DFT results

one H atom captured in an O vacancy in a-InGaZnO_x (In:Ga:Zn = 1:2:1) (charge -1, with H bonded to Ga at 1.58 Å, Ga at 1.98 Å, and 2.35 Å from the nearest O) was studied in DFT-r2SCAN (remark: a learned potential made the glass; this method's wavenumbers just missed their lab check), where its highest harmonic wavenumber of H equals 1845 cm⁻¹ and its Bader charge of the hydrogen atom equals -0.45 e.

Within DFT-r2SCAN, one H atom captured in an O vacancy in a-InGaZnO_x (In:Ga:Zn = 5:1:3) (charge +1, with H bonded to In at 1.95 Å, In at 2.05 Å, In at 2.19 Å, and 2.69 Å from the nearest O) (remark: a learned potential made the glass; this method's wavenumbers just missed their lab check) is found to have a highest harmonic wavenumber of H of 1210 cm⁻¹ and a Bader charge of the hydrogen atom of -0.48 e.

Within DFT-r2SCAN, interstitial hydrogen in amorphous indium gallium zinc oxide (In:Ga:Zn = 3:2:1) (charge -1, with H bonded to In at 1.74 Å, In at 2.00 Å, and 2.13 Å from the nearest O) (remark: a learned potential made the glass; this method's wavenumbers just missed their lab check) is found to have a highest harmonic wavenumber of H of 1855 cm⁻¹ and a Bader charge of the hydrogen atom of -0.41 e.

Within DFT-r2SCAN, one H atom captured in an O vacancy in a-InGaZnO_x (In:Ga:Zn = 4:1:1) (charge -1, with H bonded to In at 1.77 Å, and 2.64 Å from the nearest O) (remark: a learned potential made the glass; this method's wavenumbers just missed their lab check) is found to have a highest harmonic wavenumber of H of 1563 cm⁻¹ and a Bader charge of the hydrogen atom of -0.42 e.

Within DFT-r2SCAN, one H atom captured in an O vacancy in a-InGaZnO_x (In:Ga:Zn = 1:3:6) (charge +1, with H bonded to Ga at 1.68 Å, Ga at 1.69 Å, and 2.66 Å from the nearest O) (remark: a learned potential made the glass; this method's wavenumbers just missed their lab check) is found to have a highest harmonic wavenumber of H of 1681 cm⁻¹ and a Bader charge of the hydrogen atom of -0.46 e.

H at an interstitial site in amorphous In-Zn oxide (In:Zn = 1:1 at. ratio) (charge -1, with H bonded to In at 1.88 Å, Zn at 1.99 Å, In at 2.16 Å, and 2.54 Å from the nearest O) was studied in DFT-r2SCAN (remark: a learned potential made the glass; this method's wavenumbers just missed their lab check), where its highest harmonic wavenumber of H equals 1341 cm⁻¹ and its Bader charge of the hydrogen atom equals -0.46 e.

a V_O filled by one H in amorphous In-Zn-O, In:Zn = 5:1 (charge +1, with H bonded to Zn at 1.68 Å, In at 1.99 Å, and 2.73 Å from the nearest O) was studied in DFT-r2SCAN (remark: a learned potential made the glass; this method's wavenumbers just missed their lab check), where its highest harmonic wavenumber of H equals 1323 cm⁻¹ and its Bader charge of the hydrogen atom equals -0.46 e.

Within DFT-r2SCAN, an O vacancy holding one H in amorphous In-Ga-Zn oxide (In:Ga:Zn = 3:1:2) (charge -1, with H bonded to Zn at 1.65 Å, Zn at 1.87 Å, and 2.39 Å from the nearest O) (remark: a learned potential made the glass; this method's wavenumbers just missed their lab check) is found to have a highest harmonic wavenumber of H of 1503 cm⁻¹ and a Bader charge of the hydrogen atom of -0.48 e.

Within DFT-r2SCAN, one H atom captured in an O vacancy in a-InGaZnO_x (In:Ga:Zn = 5:1:6) (charge -1, with H bonded to Zn at 1.71 Å, Zn at 1.73 Å, Zn at 2.08 Å, and 2.72 Å from the nearest O) (remark: a learned potential made the glass; this method's wavenumbers just missed their lab check) is found to have a highest harmonic wavenumber of H of 1357 cm⁻¹ and a Bader charge of the hydrogen atom of -0.47 e.

Within DFT-r2SCAN, an O vacancy occupied by a single H atom in a-InGaZnO4 (charge -1, with H bonded to In at 1.83 Å, In at 2.15 Å, and 2.47 Å from the nearest O) (remark: a learned potential made the glass; this method's wavenumbers just missed their lab check) is found to have a highest harmonic wavenumber of H of 1430 cm⁻¹ and a Bader charge of the hydrogen atom of -0.49 e.

Within DFT-r2SCAN, an O vacancy holding one H in amorphous In-Ga-Zn oxide (In:Ga:Zn = 4:2:3) (charge -1, with H bonded to Ga at 1.68 Å, In at 1.94 Å, and 2.56 Å from the nearest O) (remark: a learned potential made the glass; this method's wavenumbers just missed their lab check) is found to have a highest harmonic wavenumber of H of 1588 cm⁻¹ and a Bader charge of the hydrogen atom of -0.47 e.

interstitial H in amorphous Ga2O3 (charge -1, with H bonded to Ga at 1.51 Å, and 2.25 Å from the nearest O) was studied in DFT-r2SCAN (remark: a learned potential made the glass; this method's wavenumbers just missed their lab check), where its highest harmonic wavenumber of H equals 2171 cm⁻¹ and its Bader charge of the hydrogen atom equals -0.36 e.

Within DFT-r2SCAN, H at an interstitial site in amorphous Ga-Zn oxide (Ga:Zn = 2:1 at. ratio) (charge -1, with H bonded to Ga at 1.55 Å, and 2.80 Å from the nearest O) (remark: a learned potential made the glass; this method's wavenumbers just missed their lab check) is found to have a highest harmonic wavenumber of H of 1960 cm⁻¹ and a Bader charge of the hydrogen atom of -0.37 e.

interstitial hydrogen in amorphous indium gallium zinc oxide (In:Ga:Zn = 3:1:1) (charge -1, with H bonded to In at 1.82 Å, In at 2.17 Å, and 2.62 Å from the nearest O) was studied in DFT-r2SCAN (remark: a learned potential made the glass; this method's wavenumbers just missed their lab check), where its highest harmonic wavenumber of H equals 1485 cm⁻¹ and its Bader charge of the hydrogen atom equals -0.45 e.

one H atom captured in an O vacancy in a-InGaZnO_x (In:Ga:Zn = 1:3:2) (charge +1, with H bonded to Ga at 1.60 Å, and 2.59 Å from the nearest O) was studied in DFT-r2SCAN (remark: a learned potential made the glass; this method's wavenumbers just missed their lab check), where its highest harmonic wavenumber of H equals 1778 cm⁻¹ and its Bader charge of the hydrogen atom equals -0.47 e.

Within DFT-r2SCAN, one H atom captured in an O vacancy in a-InGaZnO_x (In:Ga:Zn = 10:1:1) (charge +1, with H bonded to In at 1.84 Å, In at 2.05 Å, and 2.36 Å from the nearest O) (remark: a learned potential made the glass; this method's wavenumbers just missed their lab check) is found to have a highest harmonic wavenumber of H of 1546 cm⁻¹ and a Bader charge of the hydrogen atom of -0.46 e.